Cu2ZnGeS2Te2 (P1, #1); HISS+SOC; theoretical band gap 1.4 eV
Ca2Bi2O4IBr (Pm, #6); r2SCAN50; theoretical band gap 6.6 eV
VNiSi (100) (Pnma, #62), film thickness 8.9 Å; DFT-r2SCAN; theoretical band gap 0.0 eV
Ba4Bi2S (C2/m), (001) surface, 8.4 Å film; DFT-PBEsol; theoretical band gap 0.4 eV
SiSn (Fmmm), (001) surface, 11.0 Å film, hydrogen-capped; DFT-HSE06; theoretical band gap 0.5 eV
TlHfS2F (010) (P21/m, #11), film thickness 5.5 Å; DFT-HSE06; theoretical band gap 2.0 eV
YNi2Cu4 (I4/mmm), (101) surface, 7.6 Å film; HSE12s+SOC; theoretical band gap 0.0 eV
Pt8Pd (I4/mmm), (110) surface, 5.9 Å film; DFT-HSE06; theoretical band gap 0.0 eV
Hf3Zr3Fe8In2 (Cm, #8); HSEsol; theoretical band gap 0.0 eV
SrMg2SbBi (Cm, #8); DFT-r2SCAN; theoretical band gap 1.3 eV
V10Mo (001) (C2/m, #12), film thickness 5.6 Å; HISS; theoretical band gap 0.0 eV
Ti3Al7 (110) (C2/m, #12), film thickness 11.2 Å; r2SCAN+rVV10; theoretical band gap 0.0 eV
Bi3SbSe6 (P21/m), (010) surface, 6.1 Å film; DFT-HSE06 (remark: doubtful: the cells may differ in a second way, such as a distortion that only some of them made, so their differences needn't come from the stated change); theoretical band gap 1.6 eV
Y2GaTe (R-3m), (10-10) surface, 9.3 Å film; DFT-PBEsol; theoretical band gap 0.0 eV
LaMnFeSi2 (I-4m2), (100) surface, 7.9 Å film; WC; theoretical band gap 0.0 eV
CrAl3 (P63/mmc); DFT-HSE06; theoretical band gap 0.0 eV
SrMgAg, slab cut parallel to the (100) plane, around 9 Å in thickness, indices relative to the ordered structure's axes, outermost Ag exchanged for Hg; HSE12+SOC; theoretical band gap 0.0 eV
PdTeI (P42/mmc), (001) surface, 11.2 Å film; DFT-PBEsol; theoretical band gap 0.0 eV
MgNbRuAl (F-43m), (110) surface, 13.3 Å film; DFT-PBEsol; theoretical band gap 0.0 eV
Au8Sb, slab cut parallel to the (110) plane, thickness ≈ 13 Å, Cu substituted for the outermost Au; HISS; theoretical band gap 0.0 eV
Cr2Al (10-10) (P-3m1, #164), film thickness 14.1 Å; HISS; theoretical band gap 0.0 eV
Cu2SnCl6 (R-3, #148); HSEsol; theoretical band gap 2.3 eV
AgCd2AlSe4 (100) (I-42m, #121), film thickness 15.0 Å; r2SCAN+D3(BJ)-ATM; theoretical band gap 1.2 eV
HfScNbB6 (P-6m2, #187); HSE03; theoretical band gap 0.0 eV